Co2AlSi(110) (P4/mmm, #123) (film 3.8 angstroms in thickness) was studied in r²SCAN, where its density of states within about 0.2 eV of the Fermi level equals 0.355 states/eV per atom, its spin polarisation near the Fermi level equals 0.07 % and its largest spin moment on one atom equals 1.149 μB.

Within HSE, Ag4Zn5Al(101) (P4/mmm, #123) (film 11.0 angstroms in thickness) is found to have a density of states within about 0.2 eV of the Fermi level of 0.228 states/eV per atom.